Within vdW-DF, rhombohedral Na5H4F (space group R-3m) (+0.5% isotropic strain within the (0001) plane) is found to have a mean electron effective mass of 0.54 electron masses.

Within GFN1-xTB (tight binding), B6As5Sb (space group Cm) (-2% biaxial strain in the (001) plane) is found to have a mean electron effective mass of 0.33 electron masses.

Within r2SCAN, trigonal SrAlGeH (space group P3m1) (+1% isotropic strain within the (10-10) plane) is found to have a mean electron effective mass of 0.26 electron masses.

Within HSE06, C12H36Cl12O6S6Tc3 (space group P-1) (at 3 GPa) (remark: doubtful) is found to have a mean electron effective mass of 4.54 electron masses.